- monoclinic V4W4Mo3 (010) (C2/m), V4W4Mo3 termination above V4W4Mo3: r2SCAN meta-GGA surface energy 3.19 J/m^2
- tetragonal AgCu2NbSe4 (P-42m), Nb_Cu: r2SCAN+rVV10 with HSE06 band edges double donor level (+2/+1) above Ev 0.02 eV, double donor level (+2/+1) below Ec 2.00 eV, donor level (+1/0) above Ev 0.90 eV, donor level (+1/0) below Ec 1.12 eV, acceptor level (0/-1) above Ev 1.74 eV, acceptor level (0/-1) below Ec 0.28 eV
- rhombohedral Li7NbO6 (R3), Cl_O, Wyckoff position 9b at (0.05, 0.35, 0.93): r2SCAN with HSE06 band edges (remark: The perfect crystal gains by a distortion that a defect or a carrier set off in another calculation, so it is probably unstable at 0 K, and these numbers are for the undistorted form) luminescence band width at room temperature for capture of a hole by the defect with charge 0 0.72 eV
- monoclinic MnCrF4 (001) (P21/c), F termination above F and MnCr: r2SCAN+U local magnetic moment of the topmost Mn atoms 4.12 μB, local magnetic moment of the topmost Cr atoms 3.02 μB